Calculations on neutral antisite Fe on the La sublattice in rhombohedral LaTi$_{2}$FeO$_{6}$ (space group R3) (calculated in a cell of 40 atoms) with BEEF-vdW yield a density of states N(E) averaged over approximately E$_{F}$ ± 0.4 eV of 0.467 states/eV per atom, a spin polarisation near the Fermi level of -80.85 %, a cell spin magnetic moment of 17 μB and a max. atomic spin moment m$_{s}$ of 3.545 μB.

With DFT (PBEsol), we obtain for a neutral Sb vacancy (site 2 of 2) in orthorhombic ordered Cs$_{0.5}$Rb$_{0.5}$Li$_{2}$Sb (space group Pmm2) (calculated in a cell of 32 atoms) (remark: doubtful) a cell spin magnetic moment of 0.500 μB and a max. atomic spin moment m$_{s}$ of 0.018 μB.

Calculations on Ru4AlGe5 (space group Amm2) with SCAN yield a net spin moment of 0.2 μB per atom.

Calculations on the (110) surface of BeCu (space group Pm-3m) (20.7 Å film) with HSE06 hybrid DFT yield a density of states N(E) averaged over approximately E$_{F}$ ± 0.2 eV of 0.209 states/eV per atom.

With DFT (PBEsol), we obtain for a substitutional Mn impurity in Nb (1 out of 54) (remark: doubtful) a substitutional energy of 0.0 eV.

With r2SCAN meta-GGA, we obtain for a (0 1 0) slab of orthorhombic VNiGe (space group Pnma) (5.4-Å-thick slab) a net spin moment of 0.7 μB per atom.

Calculations on monoclinic Pt$_{2}$AuAg$_{8}$ (space group C2/m) with PET-OMAD-S (machine-learned potential) yield an atomic volume of 16 Å3/atom.

Calculations on a substitutional Al impurity at the Si site in a sheet of SiP (1 out of 32) with r2SCAN meta-GGA (remark: doubtful) yield an EA of 5.8 eV.